1. H-passivated GaN(0001), reaction AlCH3(g) + H* → AlH(CH3)* (insertion in a surface bond) at a surface Ga atom, H on three top atoms in four, 1.05 nm² cell: transition-state theory on HSE06-D3(BJ)//r²SCAN+rVV10 (remark: not checked against measurements; a higher saddle may lie on the way; a lower path may exist) common logarithm of the barrier-crossing frequency per free site, in s⁻¹, from the gas at 1 Torr and 1100 °C 2.4, log k (base 10, s⁻¹) referenced to the adsorbed state, T = 700 °C -1.3, log k (base 10, s⁻¹) referenced to the adsorbed state, T = 900 °C 1.2, log k (base 10, s⁻¹) referenced to the adsorbed state, T = 1100 °C 2.9